- MgZnPtO₄ [Imma], (211)-oriented surface: r²SCAN surface energy 1.59 J/m2
- V₄Zn₅ [I4/mmm], (310)-oriented surface: r²SCAN surface energy 1.93 J/m2
- Sr2Cu3O4Cl2 [I4/mmm], (105) surface: r²SCAN (remark: may be polar) surface energy 0.66 J/m2
- K2SnS3 [P-1], (110) surface: r²SCAN surface energy 0.17 J/m2
- Pd₇Te [Fm-3m], (331)-oriented surface: r2SCAN+rVV10 surface energy 1.70 J/m2
- Cu2In2Se3S [C2], (210) surface: r2SCAN+rVV10 surface energy 0.62 J/m2
- Sr5Si2N6 [C2/c], (11-2) surface: r²SCAN surface energy 0.91 J/m2
- Fe7PtN2 [P4/mmm], (100) surface: r²SCAN surface energy 1.82 J/m2